DFT results

Sn2PbTe3 (P-3m1, trigonal) by DFT (PBEsol) -> lowest zone-center optical phonon frequency (negative if imaginary) 27.62 cm⁻¹
Au6Si (R-3m, rhombohedral) by SevenNet-l3i5 (machine-learned potential) -> lowest zone-center optical phonon frequency (negative if imaginary) -74.05 cm⁻¹
In3Ag4 (I4mm, tetragonal) by MACE-MPA-0 (machine-learned potential) (remark: doubtful: it relaxed to a cell whose proportions differ from the given one's by over 8%) -> lowest zone-center optical phonon frequency (negative if imaginary) 21.47 cm⁻¹
ScIn3AlN5 (R3m) by r2SCAN+D3(BJ)-ATM -> lowest zone-center optical phonon frequency (negative if imaginary) 54.98 cm⁻¹
GaNiPtCo (P4/nmm, tetragonal) by DFT (PBEsol) -> lowest zone-center optical phonon frequency (negative if imaginary) 78.46 cm⁻¹
Ga3Au4La (P4/mmm, tetragonal) by HISS -> lowest zone-center optical phonon frequency (negative if imaginary) 32.23 cm⁻¹
AlIn4P4Sb (Imm2, orthorhombic) by GFN1-xTB (tight binding) -> lowest zone-center optical phonon frequency (negative if imaginary) -31.05 cm⁻¹
fluorite-type americium(IV) oxide, +2.25% (001) biaxial strain by DFT (PBEsol) -> lowest zone-center optical phonon frequency (negative if imaginary) 312.6 cm⁻¹
Al2Cu4Y (I4/mmm, tetragonal) by PET-MAD-S 1.6 (machine-learned potential) -> lowest zone-center optical phonon frequency (negative if imaginary) 112.7 cm⁻¹
AlCo7 (Fm-3m, cubic) by DFT (PBEsol) -> lowest zone-center optical phonon frequency (negative if imaginary) 96.44 cm⁻¹
Co3WMo (Cc, monoclinic) by PET-OMat-S (machine-learned potential) -> lowest zone-center optical phonon frequency (negative if imaginary) 85.25 cm⁻¹
strontium thioaluminate (I422, tetragonal) by DFT (PBEsol) -> lowest zone-center optical phonon frequency (negative if imaginary) 61.14 cm⁻¹, average electronic part of the relative permittivity 4.852, directionally averaged long-wavelength refractive index 2.203, ne − no 0.122
TaCd2N3 (C2/m, monoclinic) by DFT (PBEsol) -> lowest zone-center optical phonon frequency (negative if imaginary) -99.78 cm⁻¹
Ni2PdPt2Fe3 (Pmmm, orthorhombic) by SevenNet-0 (machine-learned potential) (remark: doubtful: it relaxed to a cell whose proportions differ from the given one's by over 8%) -> lowest zone-center optical phonon frequency (negative if imaginary) 42.88 cm⁻¹
ScAsTe (P4/nmm, tetragonal) by DFT (PBEsol) -> lowest zone-center optical phonon frequency (negative if imaginary) 70.45 cm⁻¹
Fe6Cu3PdNi2 (P4/mmm) by DFT (PBEsol) -> lowest zone-center optical phonon frequency (negative if imaginary) 55.08 cm⁻¹
Ga2InBSb4 (R3m, rhombohedral) by PET-OMat-S (machine-learned potential) -> lowest zone-center optical phonon frequency (negative if imaginary) 31.91 cm⁻¹
SnFe2 (P-3m1, trigonal) by PET-OMat-S (machine-learned potential) -> lowest zone-center optical phonon frequency (negative if imaginary) 110.0 cm⁻¹
Sn2AlLiO6 (Pmm2, orthorhombic) by rigid-ion Morse (force field) -> lowest zone-center optical phonon frequency (negative if imaginary) -293.3 cm⁻¹
Sn2AuMg (Cmcm, orthorhombic) by PET-OMat-S (machine-learned potential) -> lowest zone-center optical phonon frequency (negative if imaginary) 22.53 cm⁻¹
GaGeBi2 (Fm-3m, cubic) by SevenNet-l3i5 (machine-learned potential) -> lowest zone-center optical phonon frequency (negative if imaginary) 37.35 cm⁻¹
CuAlO2 (R3m) by MACE-MPA-0 (machine-learned potential) -> lowest zone-center optical phonon frequency (negative if imaginary) 101.3 cm⁻¹
α-trilithium antimonide, +3.6% (0001) biaxial strain by DFT (PBEsol) -> lowest zone-center optical phonon frequency (negative if imaginary) 49.16 cm⁻¹, average electronic part of the relative permittivity 8.415, directionally averaged long-wavelength refractive index 2.901
PbPt6Ta (P4/mmm, tetragonal) by PET-MAD-S 1.6 (machine-learned potential) -> lowest zone-center optical phonon frequency (negative if imaginary) 52.51 cm⁻¹